Task: estimate the r2SCAN+rVV10 result for CsKMoSe4 (P21/m).
Answer: theoretical band gap 1.31 eV

Q: What does r2SCAN+rVV10 shifted to the HSE06 gap give for SrCaZnBi₂ (Cmc2₁, orthorhombic)?
A: The refractive index at 589 nm (along a) is 4.59, the refractive index at 589 nm (along b) is 4.66 and the refractive index at 589 nm (along c) is 4.55.

Task: estimate the DFT-r2SCAN result for Hf₁₁Ni₄Zn₉ (Cmmm, orthorhombic).
Answer: energy of formation -0.34 eV per atom

Task: estimate the r2SCAN+U shifted to the HSE06 gap result for Ba2MnGe2O7 (P-421m).
Answer: refractive index at 589 nm (across c) 1.76 and refractive index at 589 nm (along c) 1.79

Q: What does r2SCAN+rVV10 give for K2LiPuBr6 (P21/c)?
A: The volume is 31.1 Å³ per atom.

Q: What does DFT-r2SCAN give for CaMg₂In₃ (P6₃/mmc, hexagonal)?
A: The electrons per atom (filled shells, In 5s) is 1.5, the band centre from the Fermi level (filled shells, In 5s) is -5.34 eV, the electrons per atom (filled shells, In 5p) is 2.7 and the band centre from the Fermi level (filled shells, In 5p) is -2.51 eV.

Task: estimate the DFT-r2SCAN result for HfNb₃Mo₂ (P4/mmm, tetragonal).
Answer: elastic constant (C11) 314 GPa, elastic constant (C12) 112 GPa, elastic constant (C13) 121 GPa, elastic constant (C33) 279 GPa, elastic constant (C44) 31.3 GPa and elastic constant (C66) 25.5 GPa

Task: estimate the DFT-r2SCAN result for LaRh3Si2 (Imma).
Answer: states at the Fermi level per eV per atom of its element (La 5d) 0.19, states at the Fermi level per eV per atom of its element (La 4f) 0.026, states at the Fermi level per eV per atom of its element (Rh 4d) 0.13 and states at the Fermi level per eV per atom of its element (Si 3p) 0.10

Q: What does DFT-r2SCAN give for Fe₃Pt₂ (I4/mmm, tetragonal)?
A: The unscreened plasma energy of free electrons is 6.04 eV, the least unscreened plasma energy over polarisations is 5.45 eV, the sunlight absorbed by an opaque piece is 37 %, the daylight through a 10 nm film is 16 %, the width of hyperbolic range is 0.00 eV and the mean interband ε2 from 800 to 2500 nm is 26.

Q: What does r2SCAN+rVV10 give for SeAtBr (P1, triclinic)?
A: The energy of formation is -0.05 eV per atom.

Q: What does DFT-r2SCAN give for Sr₃VO₆ (Cmc2₁, orthorhombic)?
A: The distance to the next valence band of its spin is 0.06 eV.

Q: What does DFT-r2SCAN give for Ba4ZnTiTa2O12 (P4/mmm)?
A: The elastic constant (C11) is 297 GPa, the elastic constant (C12) is 81.1 GPa, the elastic constant (C13) is 113 GPa, the elastic constant (C33) is 256 GPa, the elastic constant (C44) is 105 GPa and the elastic constant (C66) is 73.0 GPa.

Q: What does DFT-r2SCAN give for Ba₂Pd₄CuSn₃ (P4̄m2, tetragonal)?
A: The nearest neighbours (Pd–Cu) is 2.68 Å, the nearest neighbours (Pd–Sn) is 2.68 Å and the nearest neighbours (Ba–Cu) is 3.52 Å.

Task: estimate the r2SCAN+rVV10 result for C₉H₁₀O₄ (P2₁, monoclinic).
Answer: electron density of states mass 7.9 m_e, effective density of conduction states at 300 K 5.6e+20 per cm³, distance to the next conduction band 0.00 eV, hole mass 46 m_e, hole density of states mass 22 m_e and effective density of valence states at 300 K 2.7e+21 per cm³

Task: estimate the r2SCAN+rVV10 result for Ba₂FeSbSe₅ (Pnma, orthorhombic).
Answer: hole mass (along b) 1.9 m_e, hole mass (along a) 7.1 m_e and hole mass (along c) 12 m_e

Q: What does r2SCAN+U+rVV10 give for NaLiFeI₅ (C2/c, monoclinic)?
A: The energy of formation is -0.78 eV per atom.

Q: What does DFT-r2SCAN give for Li₂Ti₂Ni₂GaAl (P4̄m2, tetragonal)?
A: The field gradient Vzz (Li) is -0.011 ×10²¹ V/m², the field gradient's asymmetry (Li) is 0.84, the quadrupole coupling size (Li) is 0.011 MHz, the highest NQR line (Li) is 0.006 MHz, the field gradient Vzz (Ni) is 0.46 ×10²¹ V/m² and the field gradient's asymmetry (Ni) is 0.94.

Q: What does r2SCAN+rVV10 give for Ba2VSe5 (Cm)?
A: The colour CIELAB (L*) is 64, the colour CIELAB (a*) is -6, the colour CIELAB (b*) is 1 and the colour CIELAB (C*) is 6.

Q: What does r2SCAN+rVV10 give for Bi₃TeS₂ (P3̄m1, trigonal)?
A: The absorption of a small sphere in water (400 to 700 nm) is 5.6 μm²/μm³ and the absorption of a small sphere in water (700 to 1350 nm) is 1.8 μm²/μm³.

Task: estimate the DFT-r2SCAN result for potassium lutetium double molybdate (Pbcn, orthorhombic).
Answer: mean Bader basin volume (K) 20.6 Å³, mean Bader basin volume (Lu) 11.4 Å³, mean Bader basin volume (Mo) 9.9 Å³ and mean Bader basin volume (O) 15.6 Å³

Task: estimate the r2SCAN+rVV10 result for Rb₃Bi₂ScS₆ (C2/m, monoclinic).
Answer: field gradient Vzz (Bi) -0.92 ×10²¹ V/m², field gradient's asymmetry (Bi) 0.17, quadrupole coupling size (Bi) 9.38 MHz, highest NQR line (Bi) 1.56 MHz, field gradient Vzz (Sc) 0.76 ×10²¹ V/m² and field gradient's asymmetry (Sc) 0.30

Q: What does DFT-r2SCAN give for CoCuGa₂ (P4/mmm, tetragonal)?
A: The shear modulus is 54.4 GPa, the Young's modulus is 146 GPa, the Poisson ratio is 0.34, the density is 8.73 g/cm³, the hydrostatic bulk modulus is 149 GPa and the universal anisotropy index is 1.3.

Task: estimate the r2SCAN+rVV10 result for CsCuScTe₃ (P2₁/m, monoclinic).
Answer: states at Fermi level with spin-orbit coupling 0.36 per eV per atom

Task: estimate the DFT-r2SCAN result for Fe₁₄CoAl (Cmmm, orthorhombic).
Answer: resistivity times mean free path along worst axis 13.8 ×10⁻¹⁶ Ω m² and spin polarisation of current 70 %